DFT results

evGW0@r2SCAN run on rhombohedral yttrium gold selenide YAuSe₂ (R3̄m, No. 166), using the YAuS₂ cell parameters finished: computed Eg = 2.43 eV
r²SCAN run on cubic Ba₂CdSeO₆ (Fm3̄m, No. 225) finished: computed Eg = 0.50 eV
HSE06 run on hexagonal intermetallic MgYAu₂ (P6₃/mmc, No. 194) finished: computed Eg = 0.00 eV
B3PW91 run on PbSnSSe (R3m), -3% biaxial strain in the (0001) plane, other dimensions held finished: computed Eg = 0.24 eV
GGA-PBEsol run on monoclinic potassium rubidium scandium telluride K₂RbSc₃Te₆ (Cm, No. 8) finished: computed Eg = 0.74 eV
GGA-PBEsol run on hexagonal intermetallic Mg₂PdAl (P6₃/mmc, No. 194) finished: computed Eg = 0.00 eV
HSE06 run on orthorhombic manganese iron boride MnFeB₂ (Amm2, No. 38) finished: computed Eg = 0.00 eV
revTPSS run on rhombohedral intermetallic RuCuAl₄ (R3̄m, No. 166) finished: computed Eg = 0.00 eV
PBEsol0 run on AlSiP (R3m), +1.5% biaxial strain in the (11-20) plane finished: computed Eg = 2.27 eV
HSE12s run on rutile PbO₂, (100) biaxial strain, ε = -1.2% finished: computed Eg = 0.89 eV [observed: unstrained PbO2 (β, P42/mnm): optical gap 1.7 eV]
CAM-B3LYP run on monoclinic AgZnSO₄F (C2/c, No. 15) finished: computed Eg = 7.79 eV
revPBE0 run on orthorhombic Ga₂AlNP₂ (Imm2, No. 44), (001) biaxial strain, ε = -3% finished: computed Eg = 1.59 eV